aqueous acid hydrolysis of the Si-H bond of Si(SiH₃)(OH)₂-H, a cluster model of silicon, with H₃O⁺, 1 M etchant, +3 explicit H2O, direct reaction, no adduct formed | ωB97M-V/C-PCM//B3LYP-D4 (remark: this method missed its lab check; probably too high, as the hydronium must stay beside the bond) | activation free energy at 25 °C (largest rise from the reactants or any earlier minimum) 118.3 kJ mol⁻¹ | log₁₀(k_TST/s⁻¹) per bond (25 °C, [etchant] = 1 M) -7.9
hydrolytic Si–N scission mediated by aqueous H₂SO₄ in a SiF₃-NHSiH₃ cluster representing silicon nitride, associative reaction path, 1 M etchant as a preformed complex, 3 added explicit waters | ωB97M-V/SMD//B3LYP-D4 (remark: this method missed its lab check; rough, as its top isn't a saddle; ωB97M-V's Si-N barriers are far below those from measured etch rates) | Gibbs free energy barrier at 25 °C (largest rise from the reactants or any preceding minimum, including off-path minima) 48.2 kJ mol⁻¹